| compound | space group | case | method | calculated largest Eg near the Fermi energy [eV] | calculated energy of the lowest unoccupied state relative to the highest occupied state [eV] | net μ_spin per cell [Bohr magnetons] | largest single-site spin moment (m_max) [Bohr magnetons] |
|---|---|---|---|---|---|---|---|
| In2Se5 | I4/m | neutral vacant In site (Vac(In)), supercell size: 28 atoms | HSE06 | 1.294 | 0.078 | 2.999 | 0.218 |